With SevenNet-0 (machine-learned potential), we obtain for NaBaAs in P-62m a bulk modulus B0 of 26 GPa.

With r²SCAN+D3(BJ), we obtain for SnNbTi2S8 in P2/m a bulk modulus B0 of 42 GPa.

Calculations on NiPt2Fe in I4/mmm with PET-OMat-S (machine-learned potential) yield a bulk modulus B0 of 196 GPa.

Calculations on Ga6O in R-3m with MACE-MPA-0 (machine-learned potential) yield a bulk modulus B0 of 41 GPa.